Computed values

r2SCAN gives Rb3Hg2Cl2F5 [I4/mmm, No. 139] a field gradient Vzz (Cl) of 13.0 ×10²¹ V/m², a field gradient's asymmetry (Cl) of 0.00, a quadrupole coupling size (Cl) of 25.6 MHz and a highest NQR line (Cl) of 12.8 MHz.
r2SCAN gives TlHSeO4 [P2_1/m, No. 11] a field gradient Vzz (Tl) of -4.43 ×10²¹ V/m², a field gradient's asymmetry (Tl) of 0.42, a field gradient Vzz (H) of 0.45 ×10²¹ V/m², a field gradient's asymmetry (H) of 0.97, a quadrupole coupling size (H) of 0.031 MHz and a highest NQR line (H) of 0.031 MHz.
r2SCAN gives LaFeN3 [C2/m, No. 12] a field gradient Vzz (La) of 10.2 ×10²¹ V/m², a field gradient's asymmetry (La) of 0.85, a quadrupole coupling size (La) of 50.8 MHz, a highest NQR line (La) of 10.0 MHz, a field gradient Vzz (Fe) of -9.06 ×10²¹ V/m² and a field gradient's asymmetry (Fe) of 0.75.
r2SCAN gives Ca4Ag5Zn2 [P2/m, No. 10] a field gradient Vzz (Zn) of 4.01 ×10²¹ V/m², a field gradient's asymmetry (Zn) of 0.29, a quadrupole coupling size (Zn) of 11.8 MHz and a highest NQR line (Zn) of 3.49 MHz.
r2SCAN+rVV10 gives (C4H4N2)(C2I2F4) [P-1, No. 2] a field gradient Vzz (N) of -9.44 ×10²¹ V/m², a field gradient's asymmetry (N) of 0.48, a quadrupole coupling size (N) of 4.66 MHz, a highest NQR line (N) of 4.05 MHz, a field gradient Vzz (I) of 125 ×10²¹ V/m² and a field gradient's asymmetry (I) of 0.01.
r2SCAN predicts that Pt2AuIn2 [P4/mbm, No. 127] has a field gradient Vzz (In) of 12.0 ×10²¹ V/m², a field gradient's asymmetry (In) of 0.60, a quadrupole coupling size (In) of 224 MHz and a highest NQR line (In) of 36.2 MHz.
r2SCAN gives Sr2SiO3Cl2 [I4/m, No. 87] a field gradient Vzz (Sr) of 8.25 ×10²¹ V/m², a field gradient's asymmetry (Sr) of 0.57, a quadrupole coupling size (Sr) of 60.9 MHz, a highest NQR line (Sr) of 9.87 MHz, a field gradient Vzz (Si) of -4.77 ×10²¹ V/m² and a field gradient's asymmetry (Si) of 0.44.
r2SCAN gives Li4Ga3Si3O12Br [P-43n, No. 218] a field gradient Vzz (Li) of 0.057 ×10²¹ V/m², a field gradient's asymmetry (Li) of 0.00, a quadrupole coupling size (Li) of 0.055 MHz, a highest NQR line (Li) of 0.028 MHz, a field gradient Vzz (Ga) of -0.90 ×10²¹ V/m² and a field gradient's asymmetry (Ga) of 0.00.
r2SCAN predicts that Mg8Rh2Ag [C2/m, No. 12] has a field gradient Vzz (Rh) of -1.07 ×10²¹ V/m², a field gradient's asymmetry (Rh) of 0.20, a field gradient Vzz (Ag) of -3.53 ×10²¹ V/m² and a field gradient's asymmetry (Ag) of 0.76.
r2SCAN gives RhPt [C2/m] a field gradient Vzz (Rh) of -1.72 ×10²¹ V/m² and a field gradient's asymmetry (Rh) of 0.60.
r2SCAN predicts that Au5In2Ga [P1, No. 1] has a field gradient Vzz (Ga) of -7.16 ×10²¹ V/m², a field gradient's asymmetry (Ga) of 0.07, a quadrupole coupling size (Ga) of 29.6 MHz and a highest NQR line (Ga) of 14.8 MHz.
r2SCAN+rVV10 predicts that RbAgBiCl6 [C2, No. 5] has a field gradient Vzz (Bi) of 15.6 ×10²¹ V/m², a field gradient's asymmetry (Bi) of 0.38, a quadrupole coupling size (Bi) of 159 MHz and a highest NQR line (Bi) of 26.2 MHz.